Calculated properties

compound, symmetry, theory, formation energy [eV/atom], expt.
RbCuS, Pnma, GGA-PBE, -0.76, -
Na2MnCl4, Pbam, r²SCAN+U+rVV10, -1.90, -
TiAl2, Cmmm, GGA-PBE, -0.43, -
SrZrN2, P4/nmm, GGA-PBE, -1.33, -
Ti3W2Ir3, P63/mcm, GGA-PBE, -0.44, -
SrTiO3, R-3, r²SCAN+rVV10, -3.38, "SrTiO3 (cubic, Pm-3m): formation enthalpy = -1684 kJ/mol"
CsCoO2, I-42d, HSE06 hybrid DFT, -1.38, -
Mn2FeF6, Pnnm, r²SCAN+U, -2.81, -
R-Nb2O5, -, r2SCAN meta-GGA, -2.88, "Nb2O5 (phase not stated): formation enthalpy = -1940 kJ/mol, or -2.87 eV/atom (298 K)"
UO2Cl, Cmcm, GGA-PBEsol, -2.74, UO2Cl (phase not stated): formation enthalpy = -1171.1 kJ/mol (298.15 K)
Au2Be, I4/mmm, r2SCAN meta-GGA, -0.12, -
MnNi2Be2, P4/mmm, r2SCAN meta-GGA, -0.32, -